CdMg3Te4 (P-43m), Cr_{i}, ordered alloy, at the chemical-potential limit that minimizes the defect formation energy, μ_Cr = 0 eV referenced to the element / r2SCAN+rVV10 with HSE06 band edges (remark: a lower state may be missing; not checked against measurements) / formation energy with Fermi level at valence band top (charge +2) -0.54 eV / formation energy with Fermi level at valence band top (charge +1) -0.13 eV / formation energy with Fermi level at valence band top (charge 0) 2.57 eV / formation energy with Fermi level in mid gap 1.24 eV
interstitial H near the SiO2/Si0.5Ge0.5(001) interface, with the Si0.5Ge0.5 strained to Si, amorphous SiO2 layer, 1.8 Å away from interface 1, bonded to 1 silicon atom(s) when the charge is +1 and 1 when it is -1 / TASK (remark: one site in one model; the same calculation in HSE06 missed its lab check) / effective correlation energy U (charge 0) 0.73 eV